Computed values

Ta₂ZrHfSe₈, 2D slab | r2SCAN | energy of mixing from HfTaSe4 and ZrTaSe4 as such sheets: 0.043 meV/atom